Simulation summary

With MS2, we obtain for trigonal ordered Ga0.5Al0.5P (P3m1) (under 2 GPa pressure) a lowest Γ-point phonon frequency excluding acoustic modes (imaginary reported as negative) of 89.22 1/cm.

Calculations on rhombohedral PtNiSi4 (R-3m) with PET-OMat-S (machine-learned potential) yield a stiffness matrix element C44 of 19.25 GPa, a Voigt-Reuss-Hill Poisson ratio ν_VRH of 0.431, a speed of sound (longitudinal, polycrystalline) of 4.902 km s⁻¹, a transverse sound velocity v_t of the polycrystalline aggregate of 1.710 km s⁻¹ and a Debye temperature from elastic wave velocities of 235.0 K.

Calculations on tetragonal BaSrZr2O6 (P4/mmm) (under biaxial strain of +2.4% in the (001) plane) with LDA yield an electron effective mass of 0.49 m_e.

Calculations on monoclinic GeSi5 (P2/m) with PBEsol yield a min. Ge–1NN distance of 2.385 angstrom and a longest Ge bond length in the first coordination shell of 2.443 angstrom.

Calculations on CuGaBr4 (P2/m) with PBE+D3(BJ) yield a heat of formation of -0.73 eV/atom.

With PBEsol, we obtain for orthorhombic Ti4VCN4 (Immm) (under biaxial strain of -1.6% in the (001) plane) an electronic density of states near the Fermi level (within about 0.2 eV) of 0.422 states/eV per atom, a strain energy per atom of 9.918 meV atom⁻¹ and an avg. in-plane stress (+ = tension) of -10.85 GPa.

Calculations on In3GaSb4 (R3m) with MACE-MPA-0 (machine-learned potential) (remark: without LO-TO splitting) yield an ω_max(Γ) of 190 1/cm.

With PET-OMat-S (machine-learned potential), we obtain for tetragonal niobium dioxide (NbO2) (I41/a) (-2.4% [001] uniaxial strain) a mean atomic volume of 12.2 A^3/atom.